Within DFT-r2SCAN, tetragonal BaPtSi3 [I4mm] is found to have a R(450 nm) of 46 %, a R(550 nm) of 42 %, a R(633 nm) of 51 % and a R(650 nm) of 53 %.

Within r2SCAN shifted to the HSE06 gap, monoclinic SrPuF5 [C2/c] is found to have a n (E ∥ b, λ = 589 nm) of 1.57, a n (λ = 589 nm, E at 27° to c) of 1.58 and a n (λ = 589 nm, E at 29° to a) of 1.59.

Within r2SCAN+rVV10, orthorhombic Sr2CeS4 [Pbam] is found to have an average Bader charge of Sr of 1.54 e, an average Bader charge of Ce of 1.99 e and an average Bader charge of S of -1.27 e.

orthorhombic Sr2Zn3In [Fmmm] was studied in DFT-r2SCAN, where its T_lum (film thickness 10 nm) equals 57 %, its width of the hyperbolic region equals 0.00 eV and its average imaginary part of the interband relative permittivity (800–2500 nm) equals 31.

tetragonal Ti2RuIr [P4/mmm] was studied in DFT-r2SCAN, where its Ru quadrupolar coupling constant CQ (absolute value) equals 5.73 MHz and its max. NQR freq. (Ru) equals 1.72 MHz.

Within DFT-r2SCAN, rhombohedral Zn4Se3S [R3m] is found to have an average Bader charge of Zn of 0.87 e, an average Bader charge of Se of -0.83 e and an average Bader charge of S of -0.96 e.

Cs2AmTe3O12 [R-3m] was studied in DFT-r2SCAN, where its hole effective mass in the ab plane equals 14 m_0 and its hole effective mass along the c axis equals 7.9 m_0.

Within DFT-r2SCAN, RbZn2SbH2 [Cmcm] is found to have an energy above the convex hull of 34 meV atom⁻¹, a cohesion energy of 2.04 eV atom⁻¹, a crystal density of 4.08 g/cm³ and an energy of formation including the spin-orbit interaction of -0.221 eV atom⁻¹.

Within DFT-r2SCAN, rhombohedral Pd4GeSe8 [R-3m] is found to have an imaginary part of the interband dielectric function at 3 eV of 12 and an imaginary part of the interband dielectric function at 5 eV of 4.7.

Ga3Sn4 [C2/m] was studied in DFT-r2SCAN, where its imaginary part of the interband dielectric function at 0.5 eV equals 91, its imaginary part of the interband dielectric function at 0.75 eV equals 46, its imaginary part of the interband dielectric function at 1 eV equals 62, its imaginary part of the interband dielectric function at 1.25 eV equals 65, its imaginary part of the interband dielectric function at 1.5 eV equals 37 and its imaginary part of the interband dielectric function at 2 eV equals 14.

Within DFT-r2SCAN, orthorhombic YSc3Pt2 [Pmc21] is found to have an imaginary part of the interband dielectric function at 0.5 eV of 69, an imaginary part of the interband dielectric function at 0.75 eV of 34, an imaginary part of the interband dielectric function at 1 eV of 19, an imaginary part of the interband dielectric function at 1.25 eV of 17, an imaginary part of the interband dielectric function at 1.5 eV of 20 and an imaginary part of the interband dielectric function at 2 eV of 17.

Within DFT-r2SCAN, trigonal HfZr3C2Te2 [P3m1] is found to have a volume of 18.1 Å³ per atom.

Within r2SCAN+U, tetragonal LiFeF6 [P42nm] is found to have an effective mass of electrons of 5.70 m_0.

hexagonal RbFe(HPO3)2 [P63mc] was studied in r2SCAN+U, where its K/G equals 1.77, its longitudinal speed of sound equals 5.32 km s⁻¹, its transverse elastic wave velocity vt equals 3.02 km s⁻¹, its average sound velocity equals 3.36 km s⁻¹, its Debye temperature (ΘD) equals 423 K and its κL,min equals 1.1 W m-1 K-1.

TcPoF6 [C2/m] was studied in r2SCAN+rVV10, where its intralayer electron effective mass equals 5.7 m_0, its electron DOS effective mass equals 7.0 m_0, its effective density of states in the conduction band at 300 K equals 4.6e+20 cm^-3, its spacing of the two lowest conduction bands in the spin channel of the CBM equals 0.16 eV, its hole effective mass mh* equals 4.3 m_0 and its effective mass of holes within the layers equals 3.9 m_0.

HfW2O8 [P-3m1] was studied in DFT-HSE06, where its calculated smallest valence-to-conduction band separation at the same k-point equals 5.35 eV, its calculated electronic band gap Eg with SOC included equals 5.17 eV and its calculated minimum direct band gap with spin-orbit coupling equals 5.17 eV.